Calculated properties

Al10MoNb in R-3, No. 148, neutral Mo-on-Nb antisite defect, 48-atom supercell by r2SCAN => D(E) averaged from about 0.4 eV below to about 0.4 eV above EF 0.202 states/eV per atom
Cr3Si-type OsNb3, neutral Nb vacancy, 32-atom supercell by PBE => D(E) averaged from about 0.4 eV below to about 0.4 eV above EF 0.784 states/eV per atom
Ti3WSi4 in Pmm2, No. 25, Mn substituting for Ti (site 1 of 3), sublattice concentration 1/12 by r2SCAN+rVV10 => D(E) averaged from about 0.4 eV below to about 0.4 eV above EF 0.518 states/eV per atom
Pd5Fe in Cm, No. 8 by PBEsol (remark: doubtful) => D(E) averaged from about 0.4 eV below to about 0.4 eV above EF 1.031 states/eV per atom, spin polarisation in the vicinity of the Fermi level -33.59 %
RhRu in P4/mmm, No. 123 by PBE => D(E) averaged from about 0.4 eV below to about 0.4 eV above EF 1.152 states/eV per atom, Voigt–Reuss–Hill shear modulus 180.4 GPa, Young's modulus (Voigt–Reuss–Hill average) 447.5 GPa, Poisson's ratio (Hill) 0.240, longitudinal sound velocity vl (polycrystalline) 6.617 km/s, polycrystalline shear wave velocity 3.869 km/s
FeCo in P-3m1, No. 164, at a (0001) biaxial strain of +1.5% by LDA (remark: not the ground state; doubtful: the run may have ended in a false, metastable or unconverged electronic or spin state) => D(E) averaged from about 0.4 eV below to about 0.4 eV above EF 1.767 states/eV per atom, largest on-site spin moment 0.000 μ_B; vs measured: unstrained FeCo (CuZn type, Pm-3m): ordered moment = 3 μB (for Fe, ordered state)
Ni3In2S2 in R-3m, Cd substituting for In (6-fold site), 1 in 8 by r2SCAN => D(E) averaged from about 0.4 eV below to about 0.4 eV above EF 0.414 states/eV per atom
ordered W0.5Mo0.5Ge0.5Si1.5 in Amm2, No. 38, neutral W vacancy, 36-atom supercell by r2SCAN => D(E) averaged from about 0.4 eV below to about 0.4 eV above EF 0.111 states/eV per atom
CdGe3S4 in R3m, No. 160 by PBEsol (remark: doubtful) => D(E) averaged from about 0.4 eV below to about 0.4 eV above EF 0.059 states/eV per atom
Pt2ZrSe6 in P-3m1, No. 164 by LDA => D(E) averaged from about 0.4 eV below to about 0.4 eV above EF 0.179 states/eV per atom
Al2Zn in P-3m1, No. 164, Mg substituting for Zn, biaxially strained by -3% in the (0001) plane ({111} in cubic notation), substituted fraction 1/9 by PBE (remark: doubtful) => D(E) averaged from about 0.4 eV below to about 0.4 eV above EF 0.329 states/eV per atom
Pd3B in Pnma, No. 62, C substituting for B, dopant: C, 12.5% by BLYP => D(E) averaged from about 0.4 eV below to about 0.4 eV above EF 0.385 states/eV per atom
Au7Cr in Fm-3m, No. 225, neutral Au-on-Cr antisite defect, 32-atom supercell by PBEsol => D(E) averaged from about 0.4 eV below to about 0.4 eV above EF 0.347 states/eV per atom, spin polarisation in the vicinity of the Fermi level 1.99 %, net μ_spin per cell 12.81 μ_B, largest on-site spin moment 3.619 μ_B
Zr3LaSi4 in Pm, No. 6, -0.75% biaxial strain in the (001) plane, indexed on the ordered cell by LDA => D(E) averaged from about 0.4 eV below to about 0.4 eV above EF 0.460 states/eV per atom
IrPt in Pmmn by PBEsol => D(E) averaged from about 0.4 eV below to about 0.4 eV above EF 1.162 states/eV per atom
fluorite-type CuAl2 in Fm-3m, No. 225, Ge substituting for Al, dopant: Ge, 6.25% by TPSS => D(E) averaged from about 0.4 eV below to about 0.4 eV above EF 0.279 states/eV per atom
NiPdSi4 in R-3m, No. 166, neutral Si-on-Pd antisite defect, 24-atom supercell by PBEsol => D(E) averaged from about 0.4 eV below to about 0.4 eV above EF 0.318 states/eV per atom
MoOSe in P213, No. 198, neutral Mo-on-Se antisite defect, 24-atom supercell by r2SCAN+rVV10 (remark: doubtful: the average over energy may be far from the value at the Fermi level itself, and can even change the other way) => D(E) averaged from about 0.4 eV below to about 0.4 eV above EF 0.734 states/eV per atom
ordered ThAs0.25P0.75 in Im-3m, No. 229 by PBEsol => D(E) averaged from about 0.4 eV below to about 0.4 eV above EF 0.680 states/eV per atom, Voigt–Reuss–Hill shear modulus 50.27 GPa, Young's modulus (Voigt–Reuss–Hill average) 131.3 GPa, highest zone-center phonon frequency of the computed cell 217.1 1/cm, mixing enthalpy with respect to Pm-3m ThP and Pm-3m ThAs 9.387 meV per atom, Poisson's ratio (Hill) 0.306
Ta3TiSi8 in C222, As substituting for Si (next to 5 Si, 3 Ta and 2 Ti), 12.5% As by LDA => D(E) averaged from about 0.4 eV below to about 0.4 eV above EF 0.305 states/eV per atom
niobium monoxide (NbO) in Pm-3m, No. 221 by r2SCAN+rVV10 => D(E) averaged from about 0.4 eV below to about 0.4 eV above EF 0.359 states/eV per atom
tellurium (Te) in Pm-3m, No. 221 by optB88-vdW => D(E) averaged from about 0.4 eV below to about 0.4 eV above EF 0.623 states/eV per atom, Voigt–Reuss–Hill shear modulus 13.67 GPa, Young's modulus (Voigt–Reuss–Hill average) 37.85 GPa, elastic stiffness c11 109.0 GPa, elastic stiffness c12 26.94 GPa, elastic stiffness c44 5.11 GPa; vs measured: Te (A8, P3121): shear modulus = 16.67 GPa (approximate); Te (P3121): Young's modulus = 41 GPa
WNbS4 in P-6m2, No. 187 by r2SCAN => D(E) averaged from about 0.4 eV below to about 0.4 eV above EF 0.350 states/eV per atom
RuCu2Al6 in Cmmm by PBEsol => D(E) averaged from about 0.4 eV below to about 0.4 eV above EF 0.440 states/eV per atom